compound	symmetry	system	theory	remark	result
trigonal GaSiO3	P-31m, trigonal	-	HSE06	-	calculated bandgap energy 5.41 eV
monoclinic CdPb5S6 (010) surface	C2/m, monoclinic	12.3 Å thin film	EV93	-	electron affinity χ 2.51 eV
monoclinic Al5GaN5P	Cm, monoclinic	-	r2SCAN	-	cell parameter a 11.87 Å; cell parameter along the b axis 3.240 Å; lattice constant c 7.718 Å
monoclinic AuPtCa4 (001) surface	C2/c, monoclinic	8.2 Å thin film	r2SCAN	-	mean density of states in a window of roughly ±0.2 eV centred on E_F 0.600 states/eV per atom
tetragonal Ac2MgO4	I4/mmm, tetragonal	-	r2SCAN	-	V/N 14.7 A^3/atom
orthorhombic Nb5Ge	Cmmm, orthorhombic	-	PBEsol	-	mean density of states in a window of roughly ±0.2 eV centred on E_F 0.839 states/eV per atom; G_VRH 35.77 GPa; isotropic Young's modulus in the Voigt–Reuss–Hill (VRH) scheme 100.8 GPa; ν_H 0.408; polycrystalline longitudinal elastic wave velocity v_l 5.141 km/s; speed of sound (shear waves, polycrystal) 2.023 km/s
monoclinic W2TaHf5C8	P2/m, monoclinic	-	MACE-MPA-0 (machine-learned potential)	-	G_VRH 209.1 GPa; isotropic Young's modulus in the Voigt–Reuss–Hill (VRH) scheme 518.4 GPa; highest Γ-point phonon frequency of the simulation cell 699.9 cm^-1; ΔE_mix vs. R-3m Ta3WC4 and R-3m Hf3WC4 -25.38 meV per atom; ν_H 0.239; polycrystalline longitudinal elastic wave velocity v_l 6.693 km/s
monoclinic AgLa3Mg2	C2/m, monoclinic	Zr replacing La (next to 4 Ag, 6 La and 4 Mg), substitution level 1/12	r2SCAN	-	mean density of states in a window of roughly ±0.4 eV centred on E_F 0.996 states/eV per atom
ZnAg8Au2	-	(001)-oriented film, around 12 Å in thickness, indices relative to the ordered structure's axes, outermost Ag exchanged for Cd	PBEsol	-	mean density of states in a window of roughly ±0.2 eV centred on E_F 0.299 states/eV per atom
tetragonal CoMnSi2	P4/mmm, tetragonal	neutral Co-on-Si antisite defect, 32 atoms per supercell	SOGGA	-	mean density of states in a window of roughly ±0.4 eV centred on E_F 0.583 states/eV per atom; near-E_F spin polarization -10.54 %; total magnetization of the cell 1.426 μB; largest atomic spin magnetic moment 0.761 μB
hexagonal In3Au13	P-6m2, hexagonal	Cd replacing In (site 1 of 2), substitution level 1/6	HSE06	-	mean density of states in a window of roughly ±0.4 eV centred on E_F 0.240 states/eV per atom
tetragonal NiAsO4	I4_1md, tetragonal	-	PET-OMat-S (machine-learned potential)	doubtful: the cell is unstable against strain in DFT	incompressibility 150 GPa
tetragonal FeMo3V4	P4/mmm, tetragonal	neutral vacant Mo site (8-fold site), 32-atom supercell, referenced to the pure elements	r2SCAN	doubtful	defect formation enthalpy ΔH_f 3.71 eV
hexagonal Zr5Ge3N	P6_3/mcm, hexagonal	P replacing N, substitution level 1/4	r²SCAN+SOC	doubtful: it includes the strain energy of another functional's geometry	ΔE_sub 1.49 eV
cubic Nb3Sb2Te5	I-43m, cubic	-	HSE06	-	calculated widest band gap in the vicinity of the Fermi level 1.260 eV; calculated energy gap between occupied and unoccupied states 1.260 eV
rhombohedral Gd4Rb3CsSe8	R-3m, rhombohedral	-	PET-OMat-S (machine-learned potential)	-	E_form -1.75 eV per atom
orthorhombic ZnSiO3	Ibam, orthorhombic	Cu replacing Zn, substitution level 1/8	revTPSS	-	calculated widest band gap in the vicinity of the Fermi level 2.117 eV; calculated energy gap between occupied and unoccupied states 1.175 eV
GaAl4As5	I-4m2	(100) surface, 6.0 Å film	r²SCAN+D4	-	calculated bandgap energy 0.62 eV
rhombohedral W5Ta2	R-3m, rhombohedral	-	EAM (force field)	-	V/N 16.4 A^3/atom
BaPdAg2Ga4	R-3m	-	HISS	-	mean density of states in a window of roughly ±0.4 eV centred on E_F 0.326 states/eV per atom
monoclinic IrCuS2 (100) surface	C2/m, monoclinic	5.8 Å thin film	LDA	doubtful: the cells may differ in a second way, such as a distortion that only some of them made, so their differences needn't come from the stated change	calculated direct band gap 0.573 eV
tetragonal IrSrBN	P4/nmm, tetragonal	P replacing N, substitution level 1/8	r2SCAN	-	mean density of states in a window of roughly ±0.4 eV centred on E_F 0.466 states/eV per atom
trigonal Eu2H3Br	P-3m1, trigonal	-	HSE06	-	calculated bandgap energy 1.02 eV
lithium niobite (NbLiO2)	-	As replacing O, substitution level 1/16	r2SCAN	doubtful	ΔE_sub 7.24 eV
trigonal Pt2RhMg3	P-3m1, trigonal	-	HSE06	-	mean density of states in a window of roughly ±0.4 eV centred on E_F 0.177 states/eV per atom
tetragonal Sn2BaGe2	I4/mmm, tetragonal	Cs replacing Ba, substitution level 1/5	optB88-vdW	doubtful: it includes the strain energy of another functional's geometry	ΔE_sub 0.95 eV
monoclinic ScGe2Sb3Te8	Cm, monoclinic	-	r2SCAN	doubtful: it includes the strain energy of another functional's geometry	E_form -0.14 eV per atom
tetragonal Mg4RbSb3	P4/mmm, tetragonal	neutral vacant Sb site (4-fold site), 32-atom supercell, referenced to the pure elements	PBEsol+D3(BJ)	doubtful: it includes the strain energy of another functional's geometry	defect formation enthalpy ΔH_f 2.81 eV
tetragonal NiIr3Si2	P-4m2, tetragonal	Ge replacing Si, substitution level 1/8	PBEsol	-	ΔE_sub 1.32 eV
tetragonal AgY2Ge2	P4/mbm, tetragonal	Al replacing Ge, substitution level 1/12	SG4	-	mean density of states in a window of roughly ±0.4 eV centred on E_F 0.498 states/eV per atom
Mn5Si3-type Zr5Si3	-	-	vdW-DF3-opt1	-	mean density of states in a window of roughly ±0.4 eV centred on E_F 0.540 states/eV per atom
orthorhombic Ni3Co3Si4	Pmm2, orthorhombic	-	r2SCAN	-	cell parameter a 3.783 Å; cell parameter along the b axis 4.746 Å; lattice constant c 6.542 Å